Calculations on an isolated Ga atom on unsupported graphene with a 21.8° tilt GB made up of five- and seven-membered rings (where it lands) with r²SCAN+rVV10 (remark: the spin state depends on the k-mesh) yield a local magnetic moment on the Ga atom from Hirshfeld partitioning of 0.01 Bohr magnetons and a total magnetic moment of 0.49 Bohr magnetons.

Calculations on TaPd₂ [No. 71] (averaged over orientations, single crystal with fully diffuse surfaces) with PBEsol + a Boltzmann size-effect model (remark: not checked against measurements; its bulk resistivity comes from a calculation that missed its lab check) yield an electrical resistivity as a 5 nm thin film at 295 K of 28.7 μΩ cm, an electrical resistivity as a 10 nm thin film at 295 K of 22.6 μΩ cm, an electrical resistivity as a 20 nm thin film at 295 K of 19.3 μΩ cm and an electrical resistivity as a 50 nm thin film at 295 K of 17.3 μΩ cm.

With transition-state theory on optB88-vdW//r²SCAN+rVV10, we obtain for the reaction O-H* + GeCl4 → O-GeCl3* + HCl on methylated amorphous SiO₂ with 2.8 Si-CH₃/nm² and 1.4 OH/nm² (model of SiOCH) (1.45 nm² cell, gas at 10 Pa) (remark: r2SCAN+rVV10 missed its lab check on sticking probabilities; one patch of a glass that a learned potential made; the slab may have a lower form) a log10 of the net rate per site in s⁻¹ at 150 °C, ignoring competing reactions of -5.8, a log10 of the net rate per site in s⁻¹ at 250 °C, ignoring competing reactions of -4.8, a log10 of the net rate per site in s⁻¹ at 350 °C, ignoring competing reactions of -4.1 and a log10 of the net rate per site in s⁻¹ at 450 °C, ignoring competing reactions of -3.6.

Calculations on an ordered monolayer of the amine C8H19N (R-NH2 → RNH2*, R = octyl) on bare Mo(110) (3.58 molecules per nm², 1 per cell) with r²SCAN+rVV10 on rev-vdW-DF2 geometries (remark: this kind of calculation missed its lab check; such changes were mostly too negative) yield a work function shift ΔΦ on coating of -2.36 eV.

Calculations on the polar Pca2₁ phase of HfO₂ with 3.12 cat.% Ca and compensating vacancies on 1.56% of O sites (stress-free, one quasi-random Hf31CaO63 cell, single domain, axis 1 the long one and 3 along the polarization as counted from fluorite) with LDA (remark: not checked against measurements) yield a piezoelectric stress constant e33 of -1.36 C/m2, a piezoelectric stress constant e31 of -1.05 C/m2, a piezoelectric stress constant e32 of -1.35 C/m2, a piezoelectric stress constant e15 of -0.13 C/m2 and a piezoelectric stress constant e24 of 0.66 C/m2.

Calculations on the reaction Ti(N(CH3)2)3(Cp)* → Ti(cyclo[CCHCHCHCH])(N(CH3)2)3* + H* on Al-terminated γ-TiAl(110) with rev-vdW-DF2 (remark: this method puts whole depositions too far uphill) yield a ΔE of reaction with adsorbates at infinite separation of -0.44 eV.

Calculations on the reaction B(CH3)3(g) → B(CH3)2* + CH3* (dissociative adsorption; B(CH3)2 goes to the C atom and CH3 to the Si atom) at an atom of a step's edge and a top atom bonded to it (bare C and bare Si) on otherwise hydrogen-covered (0001) face of 4H-SiC with bilayer steps (2.62 nm² cell) with rev-vdW-DF2//r²SCAN+rVV10 (remark: not checked against measurements) yield a binding energy before reaction (negative if bound) of -0.45 eV and a ΔE_rxn from the separated reactants to the product of -2.33 eV.

Calculations on Si₂Br₆ in the solid state (molecular crystal, space group C2/m, 1 formula unit per primitive cell) with PBE0-D4//rev-vdW-DF2 (remark: the same calculation in rev-vdW-DF2 missed its lab check on differences between like compounds) yield a static energy of sublimation ΔE_sub, phonons and molecular vibrations excluded of 94.8 kJ mol⁻¹, a solid-to-gas enthalpy change at 298 K of 89.8 kJ mol⁻¹ and a static sublimation energy (D4 dispersion term only) of 104.8 kJ mol⁻¹.